Simulation summary

Compound & Space group & System & Functional & Remark & Result \\
\hline
the reaction CH2OH* → CH2* + OH* on Al/Sc-terminated Al3Sc(111) & - & - & rev-vdW-DF2 & not checked against measurements & reaction energy (each species adsorbed separately) -1.96 eV \\
SiH₂(CH₃)₂* on Cu(111) & - & - & detailed balance with unit sticking on optB88-vdW//rev-vdW-DF2 & the same calculation in rev-vdW-DF2 missed its lab check on binding energies & log10 of the desorption rate constant in s⁻¹ (200 °C) 11.5; log10 of the desorption rate constant in s⁻¹ (300 °C) 12.2; log10 of the desorption rate constant in s⁻¹ (400 °C) 12.7 \\
dried amorphous SiO2, with strained, exposed Si and 1.4 free OH per nm² & - & surface Si atom (bonded to 5 O; 2.0 Å below the adsorbate-free surface's top heavy atom) beside reacted SiPh(OMe)3 (split into C8H11O2Si (on O) and CH3O (on Si)), coverage 0.69 per nm² & PBEsol ΔSCF on r²SCAN+rVV10 geometries & its lab check passed, but had no case like this; one small patch, and a learned potential made the glass; the surface is metastable, as it has a lower form; other products may be lower & core-level Si 2p3/2 binding energy (from the vacuum level of the adsorbate-free surface, calibrated to one measured line) 109.27 eV; core-level Si 2p3/2 binding-energy shift (relative to the substrate's own line) 0.70 eV \\
borophosphosilicate glass with three B and two P to 14 Si (modelled as Si28B6P4O75) & - & reaction B-O + NH3 → B-NH2 + H-O of one molecule with one B-O bond, at one 1.37 Å bond picked for a low transition state, with the attacked B bonded to 3 O, and the leaving O to 1 B and 1 Si at an angle of 144° to the bond & rev-vdW-DF2 on r²SCAN+rVV10 geometries & not checked against measurements; the glass is a bond-switching model & energy of the molecule beside the bond before it reacts (relative to the free gas and the empty glass) -0.45 eV \\
V_O defect in a stack of a-ZrO₂ sandwiched between TiN(001) electrodes, with added O at an areal density of 5.2 nm⁻² & - & interface 2, 2.0 Å from the electrode's outermost plane, site bonded to 1 Ti and 2 Zr, 8.6×10¹³ /cm² & DFT (PBEsol) & one site in one model; the defect moves or rebonds away from this site; includes another atom's leaving its site; includes a wider rearrangement of the stack; not checked against measurements & formation energy at the electrode's Fermi level (against O2 molecules) 1.37 eV; scavenging energy to move this site's O into the electrode (negative if favourable) (on an inner site of the electrode's N, which is pushed towards the interface or into it) 0.95 eV; scavenging energy to move this site's O into the electrode (negative if favourable) (in a vacancy of N that the electrode already has) -3.03 eV; energy to move this site's O to the nearer interface (negative if favourable) 0.05 eV \\
oxygen vacancy in amorphous In–Ga–Zn–O (In:Ga:Zn = 1:4:1) & - & simulation cell of 174 atoms, sample ID 7, Fermi level at the conduction band bottom, energies vs. ½O₂ & HISS & a learned potential made the glass; not checked against measurements & lowest formation energy plus long-range migration barrier (charge +2) 5.69 eV \\
alpha-alumina & R-3c, No. 167 & vacancy–Ge complex (V_Al–Ge_Al), charge +1, spin 3/2, about C3 symmetry, nucleus: Al with 6 O at 1.82 to 2.00 Å, 1.93 Å from the atom with the most spin, mean of 3 alike & HSE06 hybrid DFT & a state with opposed spins is lower; the ground state is unsure; the isotropic part lacks core polarization & isotropic ²⁷Al hyperfine coupling a -8.21 MHz; axial ²⁷Al hyperfine coupling b (A∥ = a + 2b) 0.47 MHz \\
tetragonal P42/nmc Hf₀.₅Zr₀.₅O₂ co-doped with La on 6.25% of cation sites and F on 3.12% of anion sites & - & fully relaxed, single Hf₁₅Zr₁₅La₂O₆₂F₂ SQS & r²SCAN+rVV10 & this method missed its lab check & energy relative to the polar Pca21 phase 41.5 meV per formula unit \\